DFT results

orthorhombic HfCrO5 (#18) / r2SCAN+rVV10 / mass density: 5.96 g cm⁻³ / E_hull (compound itself excluded from the hull): 17 meV per atom / cohesive energy per atom: 6.14 eV atom⁻¹
monoclinic ZrHPO4F2 (#3) / r2SCAN+rVV10 / mass density: 3.65 g cm⁻³ / E_hull (compound itself excluded from the hull): 44 meV per atom / cohesive energy per atom: 5.66 eV atom⁻¹
trigonal W3SiN5 (#162) / r²SCAN / mass density: 11.11 g cm⁻³ / E_hull (compound itself excluded from the hull): 115 meV per atom / cohesive energy per atom: 6.47 eV atom⁻¹ / DOS at EF: 0.01 per eV per atom
4H-SrMnO3 (P63/mmc) / r2SCAN+U / mass density: 5.42 g cm⁻³ / E_hull (compound itself excluded from the hull): -31 meV per atom
orthorhombic MgSc5Si (#57) / r²SCAN / mass density: 2.89 g cm⁻³ / E_hull (compound itself excluded from the hull): 94 meV per atom / cohesive energy per atom: 4.01 eV atom⁻¹ / DOS at EF: 1.03 per eV per atom
triclinic In2Mg4O7 (#2) / r²SCAN / mass density: 5.19 g cm⁻³ / cohesive energy per atom: 4.90 eV atom⁻¹
monoclinic InNiLa2O6 (#14) / r2SCAN+U / mass density: 7.07 g cm⁻³ / E_hull (compound itself excluded from the hull): 57 meV per atom
monoclinic Ir2Au2Te5 (#11) / r2SCAN+rVV10 / mass density: 11.04 g cm⁻³ / E_hull (compound itself excluded from the hull): 86 meV per atom / cohesive energy per atom: 4.09 eV atom⁻¹ / DOS at EF: 0.28 per eV per atom
monoclinic CoMn2Ge (#8) / r²SCAN / mass density: 7.63 g cm⁻³ / E_hull (compound itself excluded from the hull): 153 meV per atom / cohesive energy per atom: 3.84 eV atom⁻¹ / DOS at EF: 0.51 per eV per atom
monoclinic Fe2CuGeC2O4F12 (#12) / r2SCAN+rVV10 / mass density: 3.32 g cm⁻³ / E_hull (compound itself excluded from the hull): 42 meV per atom / cohesive energy per atom: 4.68 eV atom⁻¹
trigonal AlSbSiO6 (#143) / r2SCAN+rVV10 / mass density: 4.16 g cm⁻³ / E_hull (compound itself excluded from the hull): 84 meV per atom / cohesive energy per atom: 5.69 eV atom⁻¹
As7Te7Cl6F (R3) / r2SCAN+rVV10 / mass density: 4.87 g cm⁻³ / E_hull (compound itself excluded from the hull): 36 meV per atom / cohesive energy per atom: 2.73 eV atom⁻¹
monoclinic IrP2O5 (#8) / r2SCAN+rVV10 / mass density: 5.49 g cm⁻³ / E_hull (compound itself excluded from the hull): 96 meV per atom / cohesive energy per atom: 5.41 eV atom⁻¹ / DOS at EF: 0.12 per eV per atom
rhombohedral Th3P2N2 (#166) / r²SCAN / mass density: 8.45 g cm⁻³ / E_hull (compound itself excluded from the hull): 84 meV per atom / cohesive energy per atom: 6.65 eV atom⁻¹
In2SiO5 (P-1) / r²SCAN / mass density: 5.71 g cm⁻³ / E_hull (compound itself excluded from the hull): 29 meV per atom / cohesive energy per atom: 5.23 eV atom⁻¹
cubic MgCa3Se4 (#221) / r2SCAN+rVV10 / mass density: 3.89 g cm⁻³ / E_hull (compound itself excluded from the hull): 45 meV per atom / cohesive energy per atom: 4.48 eV atom⁻¹
CaMnBeP2 (P3m1) / r²SCAN / mass density: 3.10 g cm⁻³ / E_hull (compound itself excluded from the hull): 57 meV per atom / cohesive energy per atom: 4.04 eV atom⁻¹
trigonal MoCoSe4 (#156) / r2SCAN+rVV10 / mass density: 6.69 g cm⁻³ / cohesive energy per atom: 4.14 eV atom⁻¹ / DOS at EF: 0.367 per eV per atom
triclinic K3Mg4Ga4(NO)F24·H2O (#1) / r²SCAN / mass density: 3.04 g cm⁻³ / E_hull (compound itself excluded from the hull): 28 meV per atom / cohesive energy per atom: 4.34 eV atom⁻¹
tetragonal Sn2InSb (#122) / r2SCAN+rVV10 / mass density: 5.59 g cm⁻³ / E_hull (compound itself excluded from the hull): 114 meV per atom / cohesive energy per atom: 3.08 eV atom⁻¹ / DOS at EF: 0.01 per eV per atom
tetragonal Bi5Ni2ScY2 (#115) / r2SCAN+rVV10 / mass density: 9.36 g cm⁻³ / E_hull (compound itself excluded from the hull): 26 meV per atom / cohesive energy per atom: 4.19 eV atom⁻¹ / DOS at EF: 0.35 per eV per atom
CoAlCrBSe6 (R3) / r2SCAN+rVV10 / mass density: 5.57 g cm⁻³ / E_hull (compound itself excluded from the hull): 74 meV per atom / cohesive energy per atom: 4.05 eV atom⁻¹ / DOS at EF: 0.25 per eV per atom
monoclinic CuPt4Sb3 (#12) / r2SCAN+rVV10 / mass density: 13.37 g cm⁻³ / E_hull (compound itself excluded from the hull): 35 meV per atom / cohesive energy per atom: 4.96 eV atom⁻¹ / DOS at EF: 0.43 per eV per atom
orthorhombic Sc5C3As (#63) / r²SCAN / mass density: 4.00 g cm⁻³ / E_hull (compound itself excluded from the hull): 13 meV per atom / cohesive energy per atom: 5.95 eV atom⁻¹ / DOS at EF: 0.16 per eV per atom
monoclinic Al2MnMoGe2 (#5) / r²SCAN / mass density: 6.65 g cm⁻³ / E_hull (compound itself excluded from the hull): 72 meV per atom / cohesive energy per atom: 4.14 eV atom⁻¹ / DOS at EF: 0.17 per eV per atom
cubic Cu3Ge (#221) / r²SCAN / mass density: 8.82 g cm⁻³ / cohesive energy per atom: 3.86 eV atom⁻¹ / DOS at EF: 0.296 per eV per atom
Re6MnB3 (P63mc) / r²SCAN / mass density: 17.12 g cm⁻³ / E_hull (compound itself excluded from the hull): -5 meV per atom / cohesive energy per atom: 6.98 eV atom⁻¹ / DOS at EF: 0.47 per eV per atom
monoclinic IrYB (#14) / r²SCAN / mass density: 9.75 g cm⁻³ / E_hull (compound itself excluded from the hull): -19 meV per atom / cohesive energy per atom: 6.66 eV atom⁻¹ / DOS at EF: 0.42 per eV per atom
rhombohedral Hf6N (#148) / r²SCAN / mass density: 13.15 g cm⁻³ / cohesive energy per atom: 6.75 eV atom⁻¹ / DOS at EF: 0.74 per eV per atom
NiTeSe5 (P1) / r2SCAN+rVV10 / mass density: 5.63 g cm⁻³ / E_hull (compound itself excluded from the hull): 80 meV per atom / cohesive energy per atom: 3.06 eV atom⁻¹
monoclinic MoFeO3 (#12) / r2SCAN+U / mass density: 5.43 g cm⁻³
orthorhombic CuSiO (#63) / r²SCAN / mass density: 4.22 g cm⁻³ / E_hull (compound itself excluded from the hull): 352 meV per atom / cohesive energy per atom: 4.99 eV atom⁻¹ / DOS at EF: 0.12 per eV per atom